| Compound | Symmetry | System | Functional | Distance of the calcium atom from its nominal lattice position [angstrom] |
|---|---|---|---|---|
| cubic diamond (C) | - | substitutional calcium atom (Ca(C)), charge -2 | r2SCAN meta-GGA | 0.00 |
| 3C-SiC | - | calcium on the silicon site (Ca(Si)), charge -1, 1 unpaired electron | r2SCAN meta-GGA | 0.15 |
| Ga1 In1 O4 Zn1 | R3m | calcium on the gallium site (Ca(Ga)), ordered model, charge -1 | r2SCAN meta-GGA | 0.06 |